First-principles data

CaIn3Bi2 in C2/c, (100) surface, 10.6 Å film
functional: DFT (PBEsol)
remark: doubtful
density of states within about 0.2 eV of the Fermi level: 0.455 states/eV per atom

Fe3Co2Pd in P4/mmm
functional: r2SCAN meta-GGA
density of states within about 0.2 eV of the Fermi level: 0.424 states/eV per atom
spin polarisation near the Fermi level: -42.31 %
largest spin moment on one atom: 3.209 μB